First-principles data

We ran SevenNet-l3i5 (machine-learned potential) on tetragonal Ag2CuTaTe4 in P-42m, No. 111 (remark: without LO-TO splitting) and found that its top optical phonon is 190 cm-1.
We ran rVV10 on monoclinic mercury(II) cyanamide (HgCN2) in P21/c, No. 14 (-1.2% uniaxial strain along [001]) (remark: without LO-TO splitting) and found that its top optical phonon is 2026 cm-1.
We ran HSE06 on Nb5Cu in P4/mmm (remark: without LO-TO splitting) and found that its top optical phonon is 232 cm-1.
We ran r2SCAN on rhombohedral Mg2CdZn2Te5 in R3m, No. 160 (remark: without LO-TO splitting) and found that its top optical phonon is 286 cm-1.
We ran PBEsol on tetragonal BaLa2Ga3 in P4/mmm, No. 123 (on the lattice of CaLa2Ga3) (remark: without LO-TO splitting) and found that its top optical phonon is 142 cm-1.
We ran PBEsol on orthorhombic AlBSb2 in Pmn21, No. 31 (remark: without LO-TO splitting) and found that its top optical phonon is 534 cm-1.
When orthorhombic Sc2HfPt3 in Immm, No. 71 is calculated with HSE06 (remark: without LO-TO splitting), the top optical phonon is 224 cm-1.
We ran HSEsol on HfCu2 in P6/mmm (+2.25% biaxial strain in the (0001) plane) (remark: without LO-TO splitting) and found that its top optical phonon is 211 cm-1.